DFT results

* orthorhombic Ir<sub>7</sub>Nb<sub>5</sub> [Pmm2, No. 25], (011) slab: r2SCAN γ<sub>surf</sub> 2.64 J m⁻²
* rhombohedral MgO<sub>3</sub>Zr [R-3, No. 148], ion: Cu, by: interstitial, directions: 1: HSE06 (on a learned potential's structures, which DFT didn't relax again where its forces were small, with any size correction from that potential's own relaxations, and in HSE06's lattice) HSE06 diffusion barrier for interstitial copper along the most favourable path 1.362 eV
* defect chalcopyrite ZnGa2Te4 [I-4]: the study of doping limits (r²SCAN, against HSE06's band edges) n-type doping limit below the conduction band minimum 0.599 eV, p-type Fermi-level pinning energy above the valence-band maximum 0.38 eV
* SrMo(PO4)2 [C2/m]: r²SCAN+U modulus of rigidity 42 GPa, Young's modulus (Y) 106 GPa
* Ce2NiGa12 [P4/nbm]: r2SCAN ρ 7.01 g/cm^3, E<sub>compound</sub> − E<sub>competing</sub> phases -5 meV per atom, cohesive energy (E<sub>coh</sub>) 3.56 eV/atom, N(E<sub>F</sub>) 0.30 per eV per atom
* rhombohedral AlSe [R-3m, No. 166]: vdW-DF3-opt2 ρ 3.52 g/cm^3, E<sub>compound</sub> − E<sub>competing</sub> phases 6 meV per atom
* cubic Ag<sub>4</sub>O<sub>4</sub>STe [P2<sub>1</sub>3, No. 198]: r2SCAN ρ 6.51 g/cm^3, E<sub>compound</sub> − E<sub>competing</sub> phases -13 meV per atom, cohesive energy (E<sub>coh</sub>) 3.56 eV/atom
* B2 AlRh [Pm-3m, No. 221], (211) slab: r2SCAN work function 4.64 eV